Calculated properties

ScPdAu4 (space group C2/m); r²SCAN; volume per atom 17.2 Å^3/atom
Hf2Zr2Nb3N7 (space group C2/m), (100) facet, 9.9 Å film; optB88-vdW; E_vac − EF 3.12 eV
Ba2Ag6As5 (space group I4/mmm); r²SCAN; length of lattice vector a 4.582 angstrom; lattice constant c 28.18 angstrom
TiAu2Al (space group Fm-3m), Ag_Au, 1 in 16; r²SCAN; N(E) within ~0.4 eV of EF 0.534 states/eV per atom
Hf2Ta2NbC5 (space group I4/mmm), (001) facet, 11.2 Å film; HISS; calculated VBM–CBM gap 0.00 eV
LiAuP2 (space group Cc), Pd_Au, 1 in 10; r²SCAN; ΔE_sub 0.44 eV
MgCdTe2 (space group R3m), (11-20) surface, 6.9 Å film; HSE; calculated minimum direct band gap 2.707 eV
GaAl5N4P2 (space group Cm), Ge_P (site 2 of 2), 1 in 8; AK13; max. atomic spin moment ms 0.296 Bohr magnetons
TeSe (space group P212121); TASK (remark: doubtful); N(E) within ~0.4 eV of EF 0.346 states/eV per atom
CdZn5Se3Te3 (space group Cm), Au substituting for Zn (site 3 of 5), 1 in 15; r²SCAN; length of lattice vector a 15.70 angstrom; lattice parameter b 4.229 angstrom; lattice constant c 10.03 angstrom; average distance from the dopant site to its 4 nearest neighbors 2.633 angstrom; change in cell volume per atom 0.425 %
Mg2Y3Ag (space group P4/mmm); BEEF-vdW; N(E) within ~0.2 eV of EF 1.098 states/eV per atom
Ti4MoC4N (space group R-3m), Bi_Mo, 1 in 4; SG4; N(E) within ~0.4 eV of EF 0.344 states/eV per atom